Calculated properties

formula	space group	system	method	Li solution enthalpy [eV]	heat of solution of lithium at its solubility limit [eV]	Li impurity relaxation volume Ω_rel [Å³]
Mo3Si4	I4/mmm, No. 139	dilute-limit Li incorporation	DFT-r2SCAN	0.64	0.82	-0.4
Hf5N2	C2/c, No. 15	dilute-limit Li incorporation	DFT-r2SCAN	1.67	1.67	-3.4
Hf2SnN MAX phase	P63/mmc	dilute Li solute	DFT-r2SCAN	-0.45	0.21	-2.2
Ti4CN3	Pm-3m, No. 221	dilute-limit Li incorporation	DFT-r2SCAN	-0.76	-0.12	-1.4